Computed values

Q: What does transition-state theory on rev-vdW-DF2//r2SCAN+rVV10 give for the reaction O-H* + Hf(MeCp)2Me(OMe) → O-Hf(MeCp)2Me* + MeOH (Hf(MeCp)2Me(OMe) = methoxo(methyl)bis(methylcyclopentadienyl)hafnium) at a full inhibitor layer of bis(dimethylamino)dimethylsilane (bound by SiMe2(NMe2)2 + H* → SiC4H12N* + C2H7N; 1.7 per nm²) on amorphous HfO2 with 6.7 OH per nm² (1.19 nm² cell, gas at 10 Pa) (remark: not checked against measurements; a product has no bond to the surface, and might desorb; a surface atom is drawn up, over an unknown barrier; from a constrained structure, not a true saddle; one patch of a glass that a learned potential made; with estimated vibrations)?
A: The log k_b (base 10, backward reaction, s⁻¹) at 250 °C is 4.3.

Q: What does transition-state theory on optB88-vdW//r2SCAN+rVV10 give for the reaction [C5H7O2]* + Mo(C6H6)2 → [C5H7O2]Mo(C6H6)* + C6H6 at a full inhibitor layer of acetylacetone (enol) (bound by Hacac → C5H7O2* + ½ H2; 3.4 per nm²), less one molecule per cell, on bare TiN(100) (1.78 nm² cell, gas at 10 Pa) (remark: not checked against measurements; from a constrained structure, not a true saddle; the top may be a constrained point on the way into the layer; with estimated vibrations)?
A: The log k_b (base 10, backward reaction, s⁻¹) at 250 °C is 3.4.

Task: estimate the transition-state theory on r2SCAN+rVV10 result for the reaction CH3O3S* + H2O → MeSO3H + OH* at a full inhibitor layer of methanesulfonic acid (bound by MeSO3H → CH3SO3* + ½ H2; 6.1 per nm²) on bare W(110) slab (cell footprint 1.48 nm², gas pressure set to 10 Pa) (remark: this method missed its lab check on layers' densities and losses; a higher saddle may lie on the way; a lower path may exist; the top comes before the co-reactant splits).
Answer: log k_b (base 10, backward reaction, s⁻¹) at 250 °C 10.1 and base-10 logarithm of the reactive sticking coefficient, 250 °C -10.2

Q: What does transition-state theory on r2SCAN+rVV10 give for the reaction RuO4 → RuO3* + O* at a full inhibitor layer of thiophene (bound by thiophene → C4H4S*; 2.5 per nm²) on bare Ru(0001) (1.57 nm² cell, gas at 10 Pa) (remark: not checked against measurements; an unconfirmed saddle; other bonds change too; with estimated vibrations)?
A: The log k_b (base 10, backward reaction, s⁻¹) at 250 °C is 4.0.